HSE gives Ba3LaHf2O9 (P-3m1) a computed energy gap for one spin direction of 5.75 eV.
HSE gives La3 N5 V1 (No. 140) a computed energy gap for one spin direction of 2.32 eV.